First-principles data

CsAuO(100) slab (Cmcm), 5.8 Å thick film | DFT-PBEsol | conduction band minimum below the vacuum level 1.25 eV
Nb2VSn (Ama2), (010) surface, 11.0 Å film | DFT (r2SCAN) | DOS within ~0.2 eV of E<sub>F</sub> 0.971 states/eV per atom
Na<sub>2</sub>HgO<sub>2</sub>(110) slab (I4/mmm), 9.8 Å thick film | PBE0@PBE | calculated minimum direct band gap 4.236 eV
MoNbSe4 (P-6m2), W substituting for Mo, 1 in 4 | PBE+D3(BJ) | DOS within ~0.4 eV of E<sub>F</sub> 0.396 states/eV per atom
orthorhombic GeS (Pnma), 2D slab, 2-layer | DFT (LDA) (remark: doubtful) | effective mass of electrons 0.27 m₀
CoSb<sub>3</sub> skutterudite, neutral Sb-on-Co antisite (Sb<sub>Co</sub>), Sb-rich limit, 32-atom supercell | SevenNet-l3i5 (machine-learned potential) | formation energy 2.14 eV
vacancy-ordered double perovskite Rb2SnBr6 (Fm-3m), (111) surface, 6.1 Å film | PBE0@PBE | VBM depth below vacuum 7.63 eV
AsGaSe<sub>2</sub>Te (Cm) | rev-vdW-DF2 | average interlayer spacing 9.421 Å
TaS<sub>2</sub> (R-3m), 2D slab, 4-layer | PBE+D3(BJ) | DOS within ~0.2 eV of E<sub>F</sub> 0.483 states/eV per atom
CoCu(100) slab (C2/m), 8.2 Å thick film | DFT-PBE | DOS within ~0.2 eV of E<sub>F</sub> 1.024 states/eV per atom | spin polarization near the Fermi level -66.39 % | highest spin moment of any atom 1.722 Bohr magnetons
α-Si3N4 (P31c), S substituting for N (site 4 of 4), 1 in 16 | revPBE (remark: doubtful: the moment doesn't fit the electron count, so bands are partly filled on this k-mesh) | net spin magnetic moment per cell 0.889 Bohr magnetons | highest spin moment of any atom 0.199 Bohr magnetons
Li3Ag (Fm-3m), neutral Ag-on-Li antisite (next to 8 Li), 32-atom cell | DFT (r2SCAN) | DOS within ~0.4 eV of E<sub>F</sub> 0.343 states/eV per atom
CsRbGeF6 (F-43m) | DFT-PBE | theoretical density 3.706 g/cm3 | mean nearest-neighbour distance 2.142 Å | length of lattice vector a 8.987 Å | mean interatomic distance between rubidium and its 12 nearest neighbouring atoms 3.203 Å | mean interatomic distance between cesium and its 12 nearest neighbouring atoms 3.203 Å
YRu2Si2 (I4/mmm), neutral Si vacancy, 25-atom cell, from the pure elements | PET-MAD-S 1.6 (machine-learned potential) | formation energy 4.57 eV
HfZr2TiO8 (P-42m), neutral Ti-on-Zr antisite, 24-atom cell, from the pure elements | DFT-PBE | formation energy 1.83 eV
WCrO<sub>6</sub> (P4/n), 2D slab, 2-layer | DFT (LDA) (remark: doubtful) | conduction band minimum below the vacuum level 8.56 eV
BaSrNF(11-20) slab (R3m), 3.8 Å thick film | DFT-PBEsol | conduction band minimum below the vacuum level 1.45 eV
MgCd<sub>2</sub>Zn<sub>3</sub>O<sub>6</sub> (Cm), neutral Cd vacancy defect (Vac<sub>Cd</sub>) (site 2 of 2), 36-atom simulation cell, with respect to the elemental phases | DFT (r2SCAN) | formation energy 5.22 eV
ZrTi<sub>5</sub>N<sub>6</sub> (C2/m), neutral Ti vacancy defect (Vac<sub>Ti</sub>) (site 2 of 3), 36-atom host supercell | DFT-PBEsol | average outward breathing displacement of the defect's nearest neighbours 0.072 Å | maximum host-atom displacement 0.125 Å
AlBP<sub>2</sub>(100) slab (C2/m), 5.9 Å thick film | DFT-PBEsol | DOS within ~0.2 eV of E<sub>F</sub> 0.250 states/eV per atom
ZnSnP<sub>2</sub> (Fdd2) | PBE0 | calculated energy band gap 2.44 eV; vs experiment: ZnSnP2 (I-42d): band gap = 1.66 eV (298 K, direct)
Ge<sub>3</sub>Si<sub>3</sub>P<sub>4</sub>As<sub>2</sub> (Cm), 2D slab, 2-layer | HSE06@PBE | calculated minimum direct band gap 1.760 eV
TiNbMo<sub>2</sub> (Imm2) | DFT-PBE | DOS within ~0.2 eV of E<sub>F</sub> 0.841 states/eV per atom
CdHgZnTe3 (P1) | DFT-PBEsol (remark: doubtful: the gap is so narrow that the bands may be inverted) | effective mass of electrons 0.03 m₀
PtNi<sub>2</sub>(010) slab (P2<sub>1</sub>/m), 5.3 Å thick film | DFT-PBE | electron work function 4.82 eV
CrFeSeTe (P3m1) | DFT-PBEsol | volume per atom 17.0 Å³ per atom
chalcopyrite MgSiAs2 (I-42d), (110) surface, 8.4 Å film | DFT-PBEsol | mean nearest-neighbour distance 2.387 Å | film thickness (nucleus to nucleus) 7.179 Å | minimum distance between any two atoms 2.243 Å
GaB<sub>2</sub>As<sub>3</sub>(110) slab (Cmc2<sub>1</sub>), 16.1 Å thick film | PBE+D4 | VBM depth below vacuum 4.57 eV
HfS<sub>2</sub>, 2D slab | revPBE | conduction band minimum below the vacuum level 4.96 eV
ZrSn<sub>2</sub>S<sub>6</sub> (C2/m), 2D slab, layer number N = 1 | MACE-MPA-0+D3(BJ) (machine-learned potential) | ΔH<sub>f</sub> -0.78 eV per atom
TiNbVTaO<sub>8</sub> (Pm) | SCAN (remark: doubtful: it includes the strain energy of another functional's geometry) | ΔE<sub>mix</sub> vs. Pm TiNb<sub>2</sub>TaO<sub>8</sub> and Pm TiV<sub>2</sub>TaO<sub>8</sub> -51.30 meV per atom
LiBeAs(100) slab (P4/nmm), 11.3 Å thick film | DFT-PBE | conduction band minimum below the vacuum level 2.96 eV